First-principles data

formula & space group & system & method & isotropic ¹³C hyperfine coupling a [MHz] & axial ¹³C hyperfine coupling b (A∥ = a + 2b) [MHz] & net spin on the atom (in its Voronoi cell) [electrons] \\
\hline
4H-carborundum & P63mc, No. 186 & vanadium dopant on a silicon site next to a fluorine dopant on a carbon site, 4H polytype, charge +2, spin 1, on the hexagonal site of C and the quasi-cubic site of Si, about C1 symmetry, nucleus: C with 3 Si at 1.85 to 1.86 Å and 1 V at 2.00 Å, 2.0 Å from the atom with the most spin & PBEsol on HSE06 geometries & -11.9 & 0.49 & 0.000 \\
carbon & Fd-3m, No. 227 & substitutional lithium impurity, charge -2, spin 1/2, about C3v symmetry, nucleus: C with 3 C at 1.49 Å and 1 Li at 1.86 Å, with the most spin & DD-PBE0 on HSE06 geometries & 156 & 51.6 & 0.434 \\